Within DFT-PBEsol, RbVOBr4 (C2) (remark: doubtful) is found to have a static dielectric constant ε0 of 8.7. Ba2SrZr3O9 (P63/mmc) was studied in DFT-HSE06, where its ω_max(Γ) of the simulation cell equals 849.9 1/cm. In the lab, SiO2 (P3221) shows a band gap of 9.0 eV (quartz, approximate). α-quartz silica was studied in DD-PBE0, where its computed energy gap equals 10.17 eV. Within DFT-PBEsol, TaTi3CN3 (P4mm) is found to have a lowest zone-center optical phonon frequency (negative if imaginary) of 137.0 1/cm, a phonon-induced electrical resistivity parallel to the basal plane at 300 K of 22.07 μΩ-cm, a 300 K lattice-scattering resistivity along c of 19.42 μΩ-cm, a λ of 0.887 and an electron mean free path λ (300 K) of 3.348 nm.